{"formula": "Ta3WS7Se", "sg": "Cm", "case": "I substituting for S (site 6 of 7), 1 in 21", "xc": "DFT (LDA)", "remark": "doubtful: it includes the strain energy of another functional's geometry", "substitution energy [eV]": 0.25}
{"formula": "Ba2SrTi3O9", "sg": "Cm", "case": "Ca substituting for Ba, 1 in 4", "xc": "PET-MAD-S 1.6 (machine-learned potential)", "substitution energy [eV]": 0.26}
{"formula": "monoclinic Nb2O2F3", "sg": "C2/c", "case": "N on the O site (NO), 1 of 8 replaced", "xc": "DFT (r2SCAN)", "substitution energy [eV]": 2.51}
{"formula": "cubic Ti6PdBi", "sg": "Pm-3", "case": "Pb on the Bi site (PbBi), 1 of 4 replaced", "xc": "DFT (r2SCAN)", "substitution energy [eV]": 0.16}
{"formula": "NiAs-type TiSe", "case": "Ga on the Ti site (GaTi), 1 of 18 replaced", "xc": "DFT-PBEsol", "substitution energy [eV]": 3.02}
{"formula": "SnSi7Ge8", "sg": "P-4m2", "case": "Pb substituting for Si (site 3 of 4), 1 in 14", "xc": "DFT (r2SCAN)", "substitution energy [eV]": 0.85}
{"formula": "monoclinic ordered Hg0.5Zn0.5S0.5Se0.5", "sg": "Cm", "case": "N on the S site (NS) (next to 1 Hg and 3 Zn), 1 of 9 replaced", "xc": "hybrid DFT (HSE06)", "substitution energy [eV]": 3.97}
{"formula": "Nb2C", "sg": "Pnma", "case": "B substituting for C, 1 in 8", "xc": "MACE-MPA-0 (machine-learned potential)", "substitution energy [eV]": 0.59}